Calculated properties

| Crystal | Symmetry | Functional | V/N [Å³ per atom] |
|---|---|---|---|
| La2BiH2I | P-3m1 | r²SCAN | 24.4 |